Task: estimate the RPBE//r2SCAN+rVV10 result for the reaction N-SiH(NH2)2* + NH3 → N-Si(NH2)3* + H2 (co-reactant's ligand exchange; following N-H* + SiH2Cl2 → N-SiH2Cl* + HCl and then N-SiH2Cl* + NH3 → N-SiH2(NH2)* + HCl and then N-SiH2(NH2)* + NH3 → N-SiH(NH2)2* + H2; the grafted Si is bonded to one NH of the surface) on (0001) surface of β-Si3N4 covered with NH2 (6.0 nm⁻²) and NH (6.0 nm⁻²) (slab area 1.50 nm² per cell) (remark: r2SCAN+rVV10 missed its lab check on barriers; a higher saddle may lie on the way).
Answer: activation energy E_a measured from the adsorbed state 1.80 eV, energy of the transition state with respect to the infinitely separated reactants 1.81 eV and reverse activation energy relative to the adsorbed products 2.03 eV

Task: estimate the ωB97M-V//r2SCAN+rVV10 result for the reaction O-H* + AlMe3 → O-AlMe2* + CH4 (first ligand exchange) on Ge(100)-(2×1), OH + H on every dimer, non-alternating (all OH on the same side of the dimer row) (periodic surface cell, 1.28 nm²) (remark: r2SCAN+rVV10 missed its lab check on barriers).
Answer: E_a from the adsorbed state 1.02 eV, TS energy vs. separated reactants -0.51 eV and reverse activation energy from the adsorbed products 2.16 eV

Q: What does RPBE//r2SCAN+rVV10 give for the etch step (*O)3SiF + COF2(g) → (*O)2SiF2 + *OCOF (COF2 breaking the Si-O back bond) on a-SiO2 with 4.1 F atoms/nm² (Si center, neighbors before reaction F (1.56 Å), O (1.61 Å), O (1.62 Å) and O (1.64 Å), scission of the 1.64 Å bond, 1.45 nm² cell) (remark: r2SCAN+rVV10 missed its lab check on barriers; one patch of a glass that a learned potential made; one site of one small amorphous model; the surface is metastable, as it has a lower form)?
A: The E_a (from the adsorbed state) is 1.88 eV, the E_TS (relative to separated reactants) is 2.30 eV, the reverse barrier is 3.50 eV and the overall energy barrier (largest rise from any state to a later one) is 2.30 eV.

Task: estimate the HSE06-D3(BJ)//r2SCAN+rVV10 result for the etch step *AsH + HCl(g) → Cl (on 1 In) + *AsH-H (HCl splitting its H-Cl bond; once the site has reacted with 1 HCl) on bare In0.5Ga0.5As(110) (1.46 nm² cell) (remark: not checked against measurements; a barrierless path may exist; the alloy is an ordered stand-in).
Answer: E_a (from the adsorbed state) 0.95 eV, E_TS (relative to separated reactants) 0.16 eV and reverse barrier 0.60 eV

Task: estimate the rev-vdW-DF2//r2SCAN+rVV10 result for the etch step (*GeH)(*Si)2Si(OH) + H2O(g) → (*GeH)(*Si)Si(OH)2 + *SiH (H2O breaking the Si-Si back bond) on Si0.5Ge0.5(100)-(2×1), with one H on each dimer atom (at the Si that starts bonded to O at 1.66, Si at 2.35, Si at 2.36 and Ge at 2.47 Å, whose 2.36 Å bond breaks, 1.22 nm² cell) (remark: r2SCAN+rVV10 missed its lab check on barriers; one random arrangement of the alloy).
Answer: E_a (from the adsorbed state) 1.51 eV, E_TS (relative to separated reactants) 1.05 eV and reverse barrier 1.44 eV

Q: What does r2SCAN+rVV10 give for the reaction H2O → OH* + H* (dissociative adsorption) on InP(110) clean surface (periodic surface cell, 1.47 nm²) (remark: this method missed its lab check on barriers)?
A: The E_a from the adsorbed state is 1.41 eV, the TS energy vs. separated reactants is 0.42 eV and the reverse barrier from an intermediate is 0.17 eV.

Task: estimate the HSE06-D3(BJ)//r2SCAN+rVV10 result for the reaction N-AlCl2* + NH2 → N-AlCl(NH2)* + Cl (ligand's substitution by a radical; following N-H* + AlCl3 → N-AlCl2* + HCl; the grafted Al is bonded to one N and two NH2 of the surface) on (10-10) surface of AlN with one NH2 group on each outermost aluminum atom and one hydrogen atom on each outermost nitrogen atom (slab area 0.93 nm² per cell) (remark: not checked against measurements; a barrierless path may exist).
Answer: activation energy E_a measured from the adsorbed state 0.53 eV, energy of the transition state with respect to the infinitely separated reactants 0.29 eV, reverse activation energy relative to the adsorbed products 0.78 eV and overall energy barrier including desorption (largest rise from any state to a subsequent one) 1.30 eV

Q: What does HSE06-D3(BJ)//r2SCAN+rVV10 give for the ligand transfer F* + HCOOH → HCOO* + HF, which hands HCOO to a top Ga atom (originally bonded to 5 F) on 5-coordinated surface site of GaF3 (01-12) (2.01 nm^2 surface supercell) (remark: r2SCAN+rVV10 missed its lab check on barriers; a lower path may exist)?
A: The E_a from the adsorbed state is 1.36 eV, the E_TS relative to the separated reactants is -0.42 eV, the reverse activation energy from the adsorbed products is 1.88 eV and the overall barrier including desorption (largest rise from any state to a later one) is 1.36 eV.

Q: What does RPBE//r2SCAN+rVV10 give for the etch step *GaBr + Br2(g) → *GaBr-Br + Br (on 1 As), where Br is shared with Ga (Br2 splitting its Br-Br bond; once the site has reacted with 1 Br2) on pristine GaAs(110) (supercell cross-section 1.35 nm²) (remark: not checked against measurements; a barrierless path may exist; a higher saddle may lie on the way; a lower path may exist; the molecule first splits at other atoms; the saddle covers only a later part of the step)?
A: The E_act (measured from the beginning of the reaction pathway) is 0.72 eV and the E_TS (relative to separated reactants) is -0.57 eV.

Task: estimate the rev-vdW-DF2//r2SCAN+rVV10 result for the etch step *SnF2 + HCl(g) → *SnF2-Cl + H (on 1 O) (HCl splitting its H-Cl bond) on fluorinated tetragonal (rutile) SnO2(110) with surface densities of 4.7 nm⁻² terminal F and 4.7 nm⁻² bridging F (site Sn initially bonded to O at 2.02, 2.02, 2.03, 2.03 Å and F at 2.08, 2.08 Å, 1.29 nm² cell) (remark: not checked against measurements; may be too low, as electrons may enter the slab's coarsely sampled conduction band; sensitive to the slab's thickness).
Answer: E_a (from the adsorbed state) 1.32 eV and overall energy barrier (largest rise from any state to a later one) 1.32 eV

Task: estimate the rev-vdW-DF2//r2SCAN+rVV10 result for the etch step (*P)2(*PCl)GaCl → the surface without it + GaCl(g) (GaCl leaving; once the site has reacted with 1 Cl2) on clean GaP(110) surface (1.25 nm^2 surface supercell) (remark: not checked against measurements; it's only for a move to another site; the saddle may be that of another motion).
Answer: barrier height 2.57 eV, reverse activation energy from the adsorbed products 1.15 eV and overall barrier including desorption (largest rise from any state to a later one) 2.57 eV

Q: What does rev-vdW-DF2//r2SCAN+rVV10 give for the ligand transfer F* + Zn(C2H5)2 → C2H5* + ZnF(C2H5), which hands C2H5 to a top Al atom (originally bonded to 5 F) on AlF3 (amorphous) (1.39 nm^2 surface supercell) (remark: r2SCAN+rVV10 missed its lab check on barriers; a lower path may exist; one site of one small amorphous model; the barrier may be largely the molecule's release from another site; the saddle may be that of another motion)?
A: The E_a from the adsorbed state is 0.85 eV, the E_TS relative to the separated reactants is 0.14 eV and the reverse activation energy from the adsorbed products is 0.04 eV.

Q: What does rev-vdW-DF2//r2SCAN+rVV10 give for the reaction Zn(CH3)2(g) → ZnCH3* + CH3* (dissociative adsorption; ZnCH3 goes to the As atom and CH3 to the In atom) at a threefold atom at the trench's edge and the dimer atom that it bears (bare In and bare As) on clean β2(2×4) reconstruction of InAs(001) (periodic surface cell, 2.96 nm²) (remark: r2SCAN+rVV10 missed its lab check on barriers)?
A: The E_a from the adsorbed state is 0.44 eV, the TS energy vs. separated reactants is -0.12 eV, the reverse barrier is 0.63 eV and the overall energy barrier (largest rise from any state to a later one) is 0.44 eV.

Task: estimate the RPBE//r2SCAN+rVV10 result for the reaction Et* → CH2=CH2* + H* (ligand's decomposition on a metal; following C2H6 → Et* + H) on bare Al(111) (1.10 nm² cell).
Answer: forward activation energy 1.52 eV and reverse barrier 0.40 eV

Task: estimate the HSE06-D3(BJ)//r2SCAN+rVV10 result for the reaction W(CO)6 → W(CO)5* + CO (neutral ligand's displacement) on hydroxylated m-HfO2(-111) with 2.3 terminal and 2.3 bridging OH groups per nm² (periodic surface cell, 1.31 nm²) (remark: not checked against measurements; a more strongly bound state lies off this path; the barrier may be largely the molecule's release from another site).
Answer: E_a from the adsorbed state 1.39 eV and overall energy barrier including desorption (largest rise from any state to a later one) 1.39 eV

Task: estimate the RPBE//r2SCAN+rVV10 result for the reaction O-H* + SiH2Cl2 → O-SiH2Cl* + HCl (first ligand exchange) on anatase TiO2(001) ALD starting surface with 4.7 terminal hydroxyls (OH) per nm² (periodic surface cell, 1.28 nm²) (remark: r2SCAN+rVV10 missed its lab check on barriers; a more strongly bound state lies off this path; other bonds change too; the saddle covers only part of the step).
Answer: E_a from the adsorbed state 0.63 eV

Q: What does r2SCAN+rVV10 give for the reaction Cl* + H* → HCl(g) (recombinative desorption) at an adatom and the nearest rest atom (Ge-Cl and Sn-H) on otherwise clean adatom-reconstructed Ge(111)-2×2 surface (periodic surface cell, 1.66 nm²) (remark: this method missed its lab check on barriers)?
A: The forward activation energy is 1.07 eV and the reverse activation energy from the adsorbed products is 0.26 eV.

Q: What does HSE06-D3(BJ)//r2SCAN+rVV10 with a ωB97M-V cluster correction give for the reaction Si-H* + Cu(acac)2 → Si-Cu(acac)* + Hacac (ligand exchange on a hydrogen-ended surface) on dimerized Si(100)-(2×1), θ(H) = 1 ML, one H on every dimer atom (periodic surface cell, 1.18 nm²) (remark: not checked against measurements; crowded by its periodic images)?
A: The E_a from the adsorbed state is 1.61 eV, the TS energy vs. separated reactants is 0.80 eV, the reverse activation energy from the adsorbed products is 1.10 eV and the overall energy barrier including desorption (largest rise from any state to a later one) is 1.61 eV.

Task: estimate the HSE06-D3(BJ)//r2SCAN+rVV10 result for the ligand transfer F* + Al(C2H5)3 → C2H5* + AlF(C2H5)2, which hands C2H5 to a top La atom (originally bonded to 9 F) on (0001) LaF3 surface (1.33 nm^2 surface supercell) (remark: r2SCAN+rVV10 missed its lab check on barriers; a higher saddle may lie on the way; a lower path may exist).
Answer: E_a from the adsorbed state 1.63 eV, E_TS relative to the separated reactants -0.15 eV, reverse activation energy from the adsorbed products 0.44 eV and overall barrier including desorption (largest rise from any state to a later one) 2.59 eV

Task: estimate the r2SCAN on r2SCAN+rVV10 geometries result for the reaction Zr-O + H2S → Zr-SH + H-O of one molecule with one Zr-O bond in amorphous ZrO2 (at the bond with the lowest transition state found) (remark: barely checked against measurements; a learned potential made the glass; probably about 0.2 eV too low, to judge by coupled cluster on molecules; the search is unsure in glasses with a metal; the molecule may have easier ways to react; the attacked bond doesn't fully break; includes the molecule's move from another atom, where it may react more easily).
Answer: energy barrier relative to the most stable pre-reaction complex at the bond 0.19 eV

Q: What does HSE06-D3(BJ)//r2SCAN+rVV10 give for the reaction O-H* + TiCl4 → O-TiCl3* + HCl (first ligand exchange) on hydroxylated hexagonal La2O3(0001), with 10.0 OH per nm² (1.20 nm² cell) (remark: r2SCAN+rVV10 missed its lab check on barriers; other bonds change too; the products lie above the transition state; the saddle covers only part of the step)?
A: The E_a from the adsorbed state is 0.82 eV.

Q: What does HSE06-D3(BJ)//r2SCAN+rVV10 give for the reaction O-H* + InCl3 → O-InCl2* + HCl (first ligand exchange) on hydroxylated bixbyite In2O3(111) surface with a bridging OH density of 3.4 nm⁻² (periodic surface cell, 1.78 nm²) (remark: r2SCAN+rVV10 missed its lab check on barriers; a barrierless path may exist; a higher saddle may lie on the way; the saddle may be that of another motion)?
A: The E_a from the adsorbed state is 1.74 eV, the TS energy vs. separated reactants is -1.07 eV and the overall energy barrier including desorption (largest rise from any state to a later one) is 2.24 eV.

Q: What does HSE06-D3(BJ)//r2SCAN+rVV10 give for the reaction AlMe2* → AlMe* + Me* (further dissociation; following AlMe3 → AlMe2* + Me*; the grafted Al is bonded to three O of the surface) on bare α-Al2O3(0001) (1.37 nm² cell) (remark: not checked against measurements)?
A: The forward activation energy is 0.01 eV and the overall energy barrier (largest rise from any state to a later one) is 0.01 eV.

Task: estimate the rev-vdW-DF2 on r2SCAN+rVV10 geometries result for the reaction Si-O + HCl → Si-Cl + H-O of one molecule with one Si-O bond in amorphous SiO_x (x = 1.5) in a supercell of composition Si44O66 (at the bond giving the lowest saddle point located) (remark: barely checked against measurements; the glass is a bond-switching model; probably about 0.2 eV too low, to judge by coupled cluster on molecules).
Answer: energy barrier relative to the most stable pre-reaction complex at the bond 0.57 eV